Calculated properties

Q: What does RPBE//rev-vdW-DF2 give for the reaction Rh(CH2CHCHCH2)(Cp)* → Rh(CH2CHCHCH)(Cp)* + H* on Rh(111) precovered with 7.6 CO per nm² (1.57 nm² cell) (remark: only an estimate, as no saddle converged)?
A: The transition-state energy referenced to the vapour-phase reactant is 2.16 eV.

Task: estimate the rev-vdW-DF2 result for (CH₃)₃CNH₂(ads) → (CH₃)₃CNH(ads) + H(ads) on acetylacetonate-covered Mo(110) (2.3 ligands/nm²) (1.75 nm² cell, acac: acetylacetonate) (remark: this method missed its lab check on clean surfaces' barriers; the layer has a lower arrangement that the search missed; the barrier may be too high, as the path starts above the reactants' lowest state; any barrier to entering the layer is left out).
Answer: transition-state energy referenced to the vapour-phase reactant 0.15 eV